Computed values

Task: estimate the HSE06 ΔSCF on r2SCAN+rVV10 geometries result for a surface Si atom (bonded to 3 Si, and to O of the adsorbate; 0.2 Å below the adsorbate-free surface's top heavy atom) beside reacted Si(OEt)4 (split into C6H15O3Si (on Si) and C2H5O (on Si)) on bare Si(100), with buckled dimers (p(2×2)) (coverage 0.85 per nm²) (remark: its lab check passed, but had no case like this; other products may be lower).
Answer: core-level Si 2p3/2 binding energy (from the vacuum level of the adsorbate-free surface, calibrated to one measured line) 105.02 eV and core-level Si 2p3/2 binding-energy shift (relative to the substrate's own line) 0.73 eV

Task: estimate the r2SCAN ΔSCF on r2SCAN+rVV10 geometries result for a surface Si atom (bonded to 4 O, and to N of the adsorbate; 1.5 Å below the adsorbate-free surface's top heavy atom) beside intact adsorbed benzotriazole on dried amorphous SiO2, with strained, exposed Si and 1.4 free OH per nm² (coverage 0.69 per nm²) (remark: its lab check passed, but had no case like this; one small patch, and a learned potential made the glass; the surface is metastable, as it has a lower form).
Answer: core-level Si 2p3/2 binding energy (from the vacuum level of the adsorbate-free surface, calibrated to one measured line) 109.22 eV, core-level Si 2p3/2 binding-energy shift (relative to the substrate's own line) 0.41 eV, initial-state part of the Si 2p3/2 shift (relative to the substrate's own line) 0.76 eV and final-state (screening) part of the Si 2p3/2 shift (relative to the substrate's own line) -0.35 eV